RPBE//r²SCAN+rVV10 predicts that the etch step (*NH)SiF3 + H2O(g) → *NH2 + SiF3(OH)(g) (H2O breaking the last Si-N back bond) on α-cristobalite SiO2(101) at a single-silanol coverage of 4.9 groups/nm² (1.63 nm² surface cell) (remark: r2SCAN+rVV10 missed its lab check on barriers) has an Ea (from the adsorbed state) of 1.38 eV, an energy of the transition state with respect to the infinitely separated reactants of 0.89 eV and a reverse barrier from the adsorbed products of 1.79 eV.
RPBE//r²SCAN+rVV10 gives the reaction GeCl4(g) + H* → GeCl3* + HCl(g) (exchange with a surface group; the two bonds swap partners) at a surface Si atom on H-covered Si(110) (1.25 nm² cell) (remark: not checked against measurements) an activation energy Ea measured from the adsorbed state of 2.72 eV, a barrier height measured from the separated reactants of 2.90 eV, a reverse barrier from the adsorbed products of 2.37 eV and an overall barrier height including desorption, max(Ej − Ei) over all states i and later states j of 2.90 eV.
ωB97M-V//r²SCAN+rVV10 predicts that the reaction N-MoCl4* + NH3 → N-MoCl3(NH2)* + HCl (co-reactant's ligand exchange; following N-H* + MoCl5 → N-MoCl4* + HCl; the grafted Mo is bonded to one N of the surface; one surface proton has also moved) on β-Si3N4 (0001) surface with NH2 and NH densities of 6.0 and 6.0 nm⁻², respectively (1.50 nm² surface cell) (remark: r2SCAN+rVV10 missed its lab check on barriers) has an Ea from the adsorbed state of 1.38 eV and an ETS − E(separated reactants) of 0.47 eV.
r²SCAN+rVV10 gives the reaction SiMe2Cl2 → SiMe2Cl* + Cl* (SiMe2Cl2 = dichlorodimethylsilane) on clean TiN(100) (1.16 nm² supercell) (remark: this method missed its lab check on barriers; a lower path may exist) an activation barrier relative to the adsorbed state of 0.21 eV and an energy of the transition state with respect to the separated reactants of -1.40 eV.
ωB97M-V//r²SCAN+rVV10 gives the ligand transfer F* + TiCl4 → Cl* + TiFCl3, which hands Cl to a top Al atom (originally bonded to 2 O and 2 F) on non-crystalline Al2O3 with 7.2 F atoms per square nanometre (1.11 nm² surface cell) (remark: r2SCAN+rVV10 missed its lab check on barriers; a higher saddle may lie on the way; a lower path may exist; much of the barrier may be the way back from a partly reacted state; one patch of a glass that a learned potential made; the surface is metastable, as it has a lower form) an Ea from the adsorbed state of 0.82 eV, an ETS − E_separated reactants of -0.20 eV, a reverse barrier from the adsorbed products of 0.77 eV and a highest overall barrier between any state and a later state, with the desorption step counted of 0.98 eV.
HSE06-D3(BJ)//r²SCAN+rVV10 gives the reaction C2H4(g) → C2H4* (addition to dangling bonds; one C atom bonds to each site) at neighbouring atoms of two dimers in one row (bare Ge and bare Ge) on clean Ge(001) 2×1 (2.56 nm² surface cell) (remark: r2SCAN+rVV10 missed its lab check on barriers) an Ea from the adsorbed state of 0.43 eV, an ETS − E(separated reactants) of -0.30 eV and an activation energy for the back reaction of 0.85 eV.
HSE06-D3(BJ)//r²SCAN+rVV10 predicts that the reaction MoO2Cl2 → MoO2Cl* + Cl* on hydroxylated wurtzite ZnO(0001), with 5.6 bridging OH per nm² (1.08 nm² cell) (remark: r2SCAN+rVV10 missed its lab check on barriers; a higher saddle may lie on the way; a lower path may exist; includes a rearrangement of the surface; other bonds change too; the polar slab has an unscreened field) has an activation barrier relative to the adsorbed state of 0.22 eV.
r²SCAN+rVV10 gives the etch step *Hf + *OH + HF(g) + H2O(g) → *Hf-F + H2O(g) + H2O(g) (HF turning OH into H2O, with H2O as the proton's relay) on hydroxylated m-HfO2(-111) with terminal and bridging OH coverages of 2.3 and 2.3 nm⁻², respectively (1.31 nm² surface cell) (remark: not checked against measurements; no saddle was found; the barrier from the intact adsorbed state is unknown) a transition-state energy relative to the initial state of the path of 0.00 eV.
ωB97M-V//r²SCAN+rVV10 predicts that the etch step (*Ge)2(*GeH)SiH + H2O(g) → (*Ge)2SiH(OH) + *GeH2 (H2O breaking the Si-Ge dimer bond) on Si0.5Ge0.5(100)-(2×1) with one H per dimer atom (initial first coordination shell of one Si: H at 1.49 Å and Ge at 2.38, 2.39, 2.44 Å, in-plane cell area 1.22 nm²) (remark: r2SCAN+rVV10 missed its lab check on barriers; one random arrangement of the alloy) has an Ea from the adsorbed state of 1.25 eV, an ETS − E_separated reactants of 1.06 eV, an energy barrier for the back reaction of 1.81 eV and an Ea,overall (largest rise from any state to a later one) of 1.25 eV.
rev-vdW-DF2//r²SCAN+rVV10 gives the reaction NH2* → NH* + H* (decomposition of an adsorbed fragment; the group's H moves to a surface N atom that is three or more bonds from its site, and its N atom bonds to a surface Al atom that is two bonds from its site) at two bonded surface atoms (Al-NH2 and N-H) on otherwise uncovered (10-10) surface of AlN (1.23 nm² surface cell) (remark: r2SCAN+rVV10 missed its lab check on barriers) a ΔE‡ (from an intermediate) of 1.41 eV and an activation energy for the back reaction of 0.73 eV.
RPBE//r²SCAN+rVV10 gives the reaction F* + BF2* → BF3 (ligand's removal by a reducing agent's fragment; following BF3 → BF2* + F*; the grafted B is bonded to one Ru of the surface) on clean Ru(0001) (1.01 nm² surface cell) (remark: not checked against measurements) an Ea of 0.18 eV, a reverse barrier from the adsorbed products of 0.52 eV and an energetic span δE, max(Ej − Ei) with state j after state i, desorption included of 0.18 eV.
RPBE//r²SCAN+rVV10 gives the reaction SiH3CH3(g) → SiH2CH3* + H* (dissociative adsorption) at two neighbouring atoms of a step's edge (bare Si and bare Si) on otherwise H-covered 4H-SiC(000-1) with bilayer steps (2.62 nm² cell) (remark: r2SCAN+rVV10 missed its lab check on barriers; a barrierless path may exist; a spin crossing wasn't calculated; its electronic state is in doubt) an Ea from the adsorbed state of 0.18 eV, an activation energy for the back reaction of 2.48 eV and an Ea,overall (largest energy increase from any state to a later one) of 0.29 eV.
r²SCAN+rVV10 gives the reaction Ru(dmbd)(CO)3 → Ru(CO)3* + dmbd* (Ru(dmbd)(CO)3 = tricarbonyl(2,3-dimethylbutadiene)ruthenium) on clean Mo(110) (1.12 nm² supercell) (remark: this method missed its lab check on barriers; from a constrained structure, not a true saddle) an activation barrier relative to the adsorbed state of 0.97 eV and an energy of the transition state with respect to the separated reactants of -4.63 eV.
RPBE//r²SCAN+rVV10 gives the reaction SiH2* → SiH* + H* (decomposition of an adsorbed fragment; the group's H moves to a surface Si atom that is bonded to its site) bridging neighbouring atoms of two dimers in one row (Si and Si) on otherwise clean Si(001) 2×1 surface with one P atom in the nearest equivalent outermost-layer site not bonded to the site (2.36 nm² surface cell) (remark: r2SCAN+rVV10 missed its lab check on barriers) an Ea of 0.91 eV.